Within PBE0, K2CoF4 in Fmmm is found to have a largest spin moment on one atom of 2.762 μB.

manganese zirconium oxide (MnZrO3) in R-3 was studied in GGA-PBE, where its largest spin moment on one atom equals 4.491 μB.

An ultrathin sheet of gadolinium yttrium bromide (GdYBr6) was studied in r²SCAN, where its largest spin moment on one atom equals 6.765 μB.

K3MnGe2O7 in C2/c was studied in PBE+U, where its largest spin moment on one atom equals 3.810 μB.